First-principles data

wurtzite ZnO [P6_3mc], N at the O position, neutral charge state with 1 unpaired electron / hybrid DFT (HSE06) / d(N–Zn) to the closest Zn atom: 1.97 Å / bond-stretching force constant k between N and its nearest Zn neighbor: 5.5 eV/Å² / interatomic distance r(N–Zn) to the 2nd through 3rd closest Zn atoms: 1.98 Å / radial force constant kr between N and each of the 2nd to 3rd closest neighbouring Zn atoms: 4.7 eV/Å² / N–Zn distance (4th nearest Zn atom): 2.02 Å / k_stretch(N–Zn) for the 4th nearest Zn: 2.1 eV/Å²